| compound | space group | system | functional | remark | result |
|---|---|---|---|---|---|
| Y2Ni4GeSb3 | #115 | Bi_Sb (4-fold site), substitution level 1/12 | SCAN+rVV10 | - | density of states within about 0.4 eV of the Fermi level 0.461 states/eV per atom |
| Pt5Al | #123 | v_Al[0], simulation box of 54 atoms | mBEEF | - | density of states within about 0.4 eV of the Fermi level 1.000 states/eV per atom |
| CaIn6Ga | #123 | B_i[0], simulation box of 32 atoms | PBEsol | - | density of states within about 0.4 eV of the Fermi level 0.442 states/eV per atom |
| BaIn2Sb | #99 | In_Ba[0], simulation box of 32 atoms | HSE06 | - | density of states within about 0.4 eV of the Fermi level 0.201 states/eV per atom |
| ErCuSi | #194 | Lu_Er, substitution level 1/8 | PBEsol | doubtful | density of states within about 0.4 eV of the Fermi level 1.623 states/eV per atom |
| Ca2Ag3AlSn4 | P-4m2 | - | OFR2 | - | density of states within about 0.4 eV of the Fermi level 0.224 states/eV per atom |
| YPt5As | #123 | Pt_As[0], simulation box of 28 atoms | PBEsol | - | density of states within about 0.4 eV of the Fermi level 0.411 states/eV per atom |
| NiAu7 | #225 | Ag_Au (next to 10 Au and 2 Ni), substitution level 1/28 | r²SCAN+SOC | doubtful | density of states within about 0.4 eV of the Fermi level 0.468 states/eV per atom |
| Sc5Ru4Ga | #123 | Cd_Ga, substitution level 1/4 | r²SCAN | - | density of states within about 0.4 eV of the Fermi level 0.639 states/eV per atom |
| V6Ge2P | P31m | neutral Ge-on-V antisite (13-fold site), 27-atom cell | rev-vdW-DF2 | - | density of states within about 0.4 eV of the Fermi level 0.850 states/eV per atom |
| Y2PtPd5 | #55 | Pt_Y[0], simulation box of 32 atoms | OFR2 | - | density of states within about 0.4 eV of the Fermi level 0.682 states/eV per atom |
| TaW6Al | #123 | - | HSE12s | - | density of states within about 0.4 eV of the Fermi level 0.568 states/eV per atom |
| MgCoPd6 | #123 | Ni_Pd (next to 4 Mg and 8 Pd), substitution level 1/24 | BEEF-vdW | - | density of states within about 0.4 eV of the Fermi level 1.061 states/eV per atom; spin polarisation near the Fermi level -39.03 %; net spin moment of the cell 13.04 μB; largest spin moment on one atom 2.005 μB |
| BaLaGeSn | Amm2 | - | r²SCAN+D3(BJ) | - | density of states within about 0.4 eV of the Fermi level 0.725 states/eV per atom |
| Sc5Pd4Au | #123 | v_Pd[0] (site 1 of 2), simulation box of 40 atoms | r²SCAN+SOC | - | density of states within about 0.4 eV of the Fermi level 0.663 states/eV per atom |
| Zr5TiO8 | Cmmm | - | r²SCAN | - | density of states within about 0.4 eV of the Fermi level 0.279 states/eV per atom; energy of mixing from Ti3O4 and Zr3O4 in the I4/mmm structure 8.886 meV/atom |
| VNi2Ga | P63/mmc | - | BEEF-vdW | - | density of states within about 0.4 eV of the Fermi level 0.819 states/eV per atom |
| Ni5Si3 | #193 | v_Si[0], simulation box of 32 atoms | BEEF-vdW | doubtful: the average over energy may be far from the value at the Fermi level itself, and can even change the other way | density of states within about 0.4 eV of the Fermi level 0.403 states/eV per atom |
| Mg2AuAg | #225 | - | HSE06 | - | density of states within about 0.4 eV of the Fermi level 0.242 states/eV per atom |
| Ba2SrAg | #160 | H_i[0], simulation box of 28 atoms | HSE06 | - | density of states within about 0.4 eV of the Fermi level 0.964 states/eV per atom |
| Y2Ni4ZnAs3 | C222 | Au substituting for Ni (site 2 of 3), 1 in 12 | PBEsol | - | density of states within about 0.4 eV of the Fermi level 0.513 states/eV per atom |
| Pt3Al | I4/mcm | W substituting for Pt (site 1 of 2), 4.17% W | r²SCAN | - | density of states within about 0.4 eV of the Fermi level 0.486 states/eV per atom |
| LaRh6Ge3As | #187 | Ga_Ge, substitution level 1/9 | r²SCAN | - | density of states within about 0.4 eV of the Fermi level 0.379 states/eV per atom |
| W4Mo | #87 | v_W[0], simulation box of 25 atoms | r²SCAN | - | density of states within about 0.4 eV of the Fermi level 0.500 states/eV per atom |
| BaAgCuSb2 | #129 | - | r²SCAN | - | density of states within about 0.4 eV of the Fermi level 0.327 states/eV per atom |
| Y8Sb3Te4S | #166 | Sn_Sb, substitution level 1/6 | HISS | - | density of states within about 0.4 eV of the Fermi level 0.349 states/eV per atom |
| Ta2Co3Sn | #194 | - | r²SCAN | - | density of states within about 0.4 eV of the Fermi level 1.119 states/eV per atom |
| LaRh2PtB | P4/mmm | neutral N interstitial, 30-atom cell | SG4 | - | density of states within about 0.4 eV of the Fermi level 0.303 states/eV per atom |
| Ba2SrRuO5 | #71 | - | OFR2 | - | density of states within about 0.4 eV of the Fermi level 0.359 states/eV per atom; spin polarisation near the Fermi level -20.24 %; largest spin moment on one atom 0.406 μB |
| Ru2CoPtAl4 | #65 | Ru_Pt[0], simulation box of 32 atoms | BEEF-vdW | - | density of states within about 0.4 eV of the Fermi level 0.514 states/eV per atom; net spin moment of the cell 0.004 μB; largest spin moment on one atom 0.002 μB |
| L12 PdCu3 | #221 | Bi_Pd, substitution level 1/8 | HSE06 | - | density of states within about 0.4 eV of the Fermi level 0.216 states/eV per atom |
| Pd2InSb | #187 | Bi_Sb, substitution level 1/8 | HSE06 | - | density of states within about 0.4 eV of the Fermi level 0.403 states/eV per atom |